Simulation summary

We ran PBEsol on r2SCAN geometries on one impact of a neutral 35 eV Ar atom on Si(100)-(2×1), with one F on each dimer atom (incident along the normal, aimed at a point 0.1 Å from the highest atom, which is F, on a line that passes 0.11 Å from F 1.5 Å above the top and 0.60 Å from Si at the top, slab at 0 K) (remark: not checked against measurements; a longer run might end differently; one trajectory, not a mean) and found that its permanent energy change of the relaxed substrate and any sputtered or scattered species at rest, referenced to the unbombarded substrate and free projectile is 2.94 eV.
When one impact of a neutral 50 eV Ar atom on chlorinated monoclinic HfO2(-111) (2.3 terminal Cl nm⁻², 6.9 bridging Cl nm⁻²) (normal incidence, impact parameter 0.48 Å to Cl (1.1 Å above the top) and 1.72 Å to Hf (0.6 Å below the top), slab at 0 K) is calculated with RPBE on r2SCAN geometries (remark: not checked against measurements; one trajectory, not a mean), the permanent energy change of the relaxed substrate and any sputtered or scattered species at rest, referenced to the unbombarded substrate and free projectile is 1.14 eV.
We ran PBEsol on r2SCAN geometries on one impact of a neutral 15 eV Ar atom on amorphous SiO2 with 4.1 Si-CH3 per nm² (incident along the normal, on a line that passes 0.98 Å from H 1.2 Å above the top and 1.54 Å from H 1.4 Å above the top, slab at 0 K) (remark: not checked against measurements; a longer run might end differently; one trajectory, not a mean; a learned potential made the glass; too near zero to tell its sign) and found that its ΔE_lasting = E(relaxed slab with Ar) + E(whatever left it, at rest) − E(untouched slab) − E(free Ar) is 0.25 eV.
When one impact of a neutral 25 eV Ar atom on initially bare TiN(100), after adding 8.4 O per nm² (incident along the normal, aimed at a point 0.1 Å from the highest Ti atom, on a line that passes 0.10 Å from Ti at the top and 1.90 Å from O 0.2 Å above the top, slab at 0 K) is calculated with RPBE on r2SCAN geometries (remark: not checked against measurements; one trajectory, not a mean), the permanent energy change of the relaxed substrate and any sputtered or scattered species at rest, referenced to the unbombarded substrate and free projectile is 0.81 eV.
We ran r2SCAN+rVV10 on r2SCAN geometries on one impact of a neutral 25 eV Ar atom on restructured form of amorphous Al2O3 with F (θ = 0°, impact point 0.1 Å from the topmost atom, F, trajectory 0.07 Å from F sitting 1.3 Å above the top and 0.98 Å from top-level Al, T = 0 K) (remark: not checked against measurements; one trajectory, not a mean; a learned potential made the glass) and found that its permanent energy change of the relaxed substrate and any sputtered or scattered species at rest, referenced to the unbombarded substrate and free projectile is 1.59 eV.
When one impact of a neutral 5 eV H atom on bare MgO(100) (incident along the normal, on a line that passes 1.09 Å from O at the top and 1.11 Å from Mg at the top, slab at 0 K) is calculated with r2SCAN (remark: not checked against measurements; one trajectory, not a mean), the ΔE_lasting = E(relaxed slab with H) + E(whatever left it, at rest) − E(untouched slab) − E(free H) is 0.39 eV.